Calculated properties

A neutral missing carbon atom in TiCrCN [No. 160] (28-atom supercell, referenced to the pure elements) was studied in SevenNet-0 (machine-learned potential) (remark: not the ground state), where its formation energy E_f equals -0.26 eV.
A neutral In vacancy in ScInAlN3 [P3m1] (24-atom cell, from the pure elements) was studied in revPBE (remark: doubtful: it includes the strain energy of another functional's geometry), where its formation energy E_f equals 3.72 eV.
Neutral interstitial copper in Hf2ZrTiO8 [No. 25] (24-atom supercell, referenced to the pure elements) was studied in AM05 (remark: doubtful: it includes the strain energy of another functional's geometry), where its formation energy E_f equals 2.96 eV.
A neutral O vacancy in ThHf2O6 [P-31m] (27-atom cell, from the pure elements) was studied in MACE-MPA-0 (machine-learned potential), where its formation energy E_f equals 6.90 eV.
Within PET-OMat-S (machine-learned potential), a neutral Nb vacancy (site 2 of 2) in HfTa2Nb2C5 [Cm] (30-atom cell, from the pure elements) is found to have a formation energy E_f of 4.24 eV.
A neutral Ge vacancy (site 2 of 3) in Ge3Si5 [P3m1] (32-atom cell, Si-rich) was studied in DFT (LDA), where its formation energy E_f equals 3.40 eV.
A neutral Li interstitial in AuNiO2 [P63/mmc] (32-atom cell, from the pure elements) was studied in DFT (PBEsol), where its formation energy E_f equals -0.58 eV.
Within PET-OMat-S (machine-learned potential), a neutral missing rhodium atom in RhCoAl2 [No. 123] (32-atom supercell, referenced to the pure elements) is found to have a formation energy E_f of 2.45 eV.
Within DFT (r2SCAN), a neutral Ga vacancy (next to 1 S and 3 Te) in Ga2Te2S [Cc] (40-atom cell, from the pure elements) (remark: doubtful: it includes the strain energy of another functional's geometry) is found to have a formation energy E_f of 2.13 eV.
Within DFT (PBE), a neutral Cu interstitial in Pb3SSeTe [P3m1] (24-atom cell, from the pure elements) (remark: doubtful: it includes the strain energy of another functional's geometry) is found to have a formation energy E_f of 1.14 eV.
Within MACE-MPA-0 (machine-learned potential), a neutral O vacancy (site 6 of 6) in Hf3NbO8 [Pmm2] (24-atom cell, from the pure elements) is found to have a formation energy E_f of 6.69 eV.
Within MACE-MPA-0 (machine-learned potential), a neutral Sn vacancy in SnSi7 [R3] (32-atom cell, Si-rich) is found to have a formation energy E_f of 2.89 eV.
Neutral interstitial oxygen in ThGeSe [No. 139] (30-atom supercell, referenced to the pure elements) was studied in DFT (PBEsol) (remark: doubtful), where its formation energy E_f equals -2.85 eV.
A neutral Cd vacancy (next to 1 Se and 3 Te) in Cd2SeTe [R3m] (32-atom cell, from the pure elements) was studied in DFT (PBE), where its formation energy E_f equals 2.45 eV.
A neutral selenium-on-sulfur antisite defect in Hf3SSe4Te [No. 156] (36-atom supercell, referenced to the pure elements) was studied in DFT (PBE) (remark: doubtful: it includes the strain energy of another functional's geometry), where its formation energy E_f equals 0.45 eV.
A neutral zinc-on-nickel antisite defect in L10 NiZn (Zn-rich limit, 32-atom supercell) was studied in DFT (PBEsol), where its formation energy E_f equals 0.10 eV.
A neutral molybdenum-on-tungsten antisite defect in WMoO4 [No. 187] (24-atom supercell, referenced to the pure elements) was studied in DFT (LDA) (remark: doubtful: it includes the strain energy of another functional's geometry), where its formation energy E_f equals -0.03 eV.
A neutral antimony-on-arsenic antisite defect (next to 3 Al and 1 In) in In4AlAs2Sb3 [No. 8] (30-atom supercell, referenced to the pure elements) was studied in DFT (PBE) (remark: doubtful: it includes the strain energy of another functional's geometry), where its formation energy E_f equals 0.27 eV.
Within optB88-vdW, a neutral missing sulfur atom (site 5 of 6) in WMo3S6Se2 [No. 8] (24-atom supercell, referenced to the pure elements) is found to have a formation energy E_f of 3.32 eV.
Within DFT (PBE), a neutral missing gallium atom in CuPt-ordered InGaSb2 (28-atom supercell, referenced to the pure elements) is found to have a formation energy E_f of 2.30 eV.
A neutral missing nickel atom in ZrNi2 [No. 227] (Ni-rich limit, 24-atom supercell) was studied in DFT (PBEsol), where its formation energy E_f equals 2.57 eV.
Within PET-OMAD-S (machine-learned potential), a neutral missing zinc atom in PdZn [No. 166] (Pd-rich limit, 32-atom supercell) is found to have a formation energy E_f of 0.64 eV.
Within PET-OMat-S+D3(BJ) (machine-learned potential), a neutral In vacancy (site 4 of 4) in In4GaAlSb6 [Pm] (24-atom cell, from the pure elements) is found to have a formation energy E_f of 2.13 eV.
A neutral platinum-on-niobium antisite defect in A15 Nb3Pt [No. 223] (Nb-rich limit, 32-atom supercell) was studied in DFT (PBEsol), where its formation energy E_f equals 1.05 eV.